Calculated properties

| Compound | Case | Functional | Remark | Result |
|---|---|---|---|---|
| a-InGaZnO (In:Ga:Zn = 1:1:2) | O atom (neighbours Ga at 1.84 Å (which has 4 O), Zn at 2.01 Å (3 O), Zn at 2.10 Å (4 O), In at 2.21 Å (6 O); 3.74 Å from the defect) at an O vacancy (charge +2; the missing O was bonded to 3 In and 1 Zn; nearest metals In at 2.1 Å, In at 2.2 Å, Zn at 2.4 Å, In at 2.8 Å and Zn at 3.5 Å) | HSE06 ΔSCF on r2SCAN geometries | not checked against measurements; a learned potential made the glass; includes a lasting rearrangement of the glass; without the cell's charged background, about 0.2 eV higher per unit of positive charge | XPS chemical shift ΔEb of the O 1s level relative to its mean in the defect-free film -0.03 eV |
| Mo_Ru substitutional defect in amorphous Ru37Ta37N26 | averaged over the different sites | RPBE on r2SCAN geometries | not checked against measurements; a learned potential made the glass; only 2 sites gave a value | E_sub (vs. bulk Mo and bulk Ru) 0.41 eV |